Calculated properties

Zr2Sn (P4/nmm), (100) surface, 8.1 Å film
functional: PBEsol
work function: 3.8 eV

MnFe2Ga (Fm-3m), (110) surface, 4.0 Å film
functional: PBEsol+SOC
remark: not the ground state; doubtful: the run may have ended in a false, metastable or unconverged electronic or spin state
work function: 4.8 eV

NbRh<sub>5</sub>(100) slab (Cmmm), 5.7 Å thick film
functional: v2-sregTM
work function: 4.8 eV

CaPtAl, (10-10) slab, ~12 Å thick, indexed on the ordered crystal's axes, outermost Ca replaced by Sr
functional: N12
work function: 1.9 eV

MgAu<sub>2</sub>Sn(110) slab (Fm-3m), 7.1 Å thick film
functional: PBEsol
work function: 4.4 eV

ZrNiCuSi<sub>2</sub>(100) slab (I-4m2), 7.4 Å thick film
functional: r²SCAN+rVV10
work function: 4.5 eV

TiFeIrGa(110) slab (F-43m), 10.5 Å thick film
functional: r2SCAN
remark: doubtful
work function: 4.7 eV

Ta<sub>2</sub>Co<sub>3</sub>Cu<sub>3</sub>(010) slab (Cm), 7.2 Å thick film
functional: r2SCAN
remark: doubtful
work function: 4.5 eV

Hf<sub>4</sub>CN<sub>3</sub>(110) slab (P4/mmm), 4.5 Å thick film
functional: r2SCAN
work function: 2.9 eV

BaCu<sub>2</sub>P<sub>4</sub>(010) slab (Fddd), 12.6 Å thick film
functional: HSE12s
work function: 3.7 eV

Ta<sub>2</sub>NbP<sub>3</sub>, (10-10) slab, ~10 Å thick ({11-20} of the parent hexagonal lattice), outermost Ta replaced by Ti
functional: mBEEF
work function: 4.0 eV

Ta<sub>4</sub>WRu(110) slab (P4/mmm), 6.8 Å thick film
functional: PBEsol
work function: 4.7 eV

Zr<sub>2</sub>Rh<sub>2</sub>Ag(100) slab (P4/mbm), 3.7 Å thick film
functional: r2SCAN
work function: 3.9 eV

InSn(11-20) slab (P-6m2), 4.9 Å thick film
functional: r2SCAN
remark: doubtful: the cells may differ in a second way, such as a distortion that only some of them made, so their differences needn't come from the stated change
work function: 4.0 eV

MgPdGa(10-10) slab (P-62m), 21.3 Å thick film
functional: HSE06
work function: 4.3 eV

Cu<sub>2</sub>ZrS<sub>3</sub>, neutral Cu-on-S antisite defect (Cu<sub>S</sub>) (next to 3 Cu and 1 Zr) in a sheet, 36-atom supercell
functional: PBEsol
remark: doubtful
work function: 4.4 eV